DFT results

compound; case; theory; remark; result
pristine NiSi(010) in the Pnma setting with b as the smallest lattice parameter; "C atom (in CO; bonded to O, and to Ni of the surface) of reacted Ni(CO)4 (split into C3NiO3 (on Ni and Si) and CO (on Ni)), coverage 0.89 per nm²"; RPBE ΔSCF on r2SCAN+rVV10 geometries; "not checked against measurements; the thin slab distorts; the surface is metastable, as it has a lower form; other products may be lower"; binding-energy shift ΔEb of the C 1s photoemission peak after adding the work function of the surface without adsorbates, taking C attached to O and Ni in gas-phase Ni(CO)₄ as zero -3.11 eV
H-covered Ru(0001) (θ = 1 ML, fcc sites); C atom (bonded to 2 H, N and C) of intact adsorbed BuNH2, coverage 0.99 per nm²; PBEsol ΔSCF on r2SCAN+rVV10 geometries; "not checked against measurements; the hole is probably overscreened in this small cell"; core-level C 1s binding-energy shift (relative to C bonded to 2 H, N and C in gaseous BuNH2, after adding the adsorbate-free surface's work function) -0.42 eV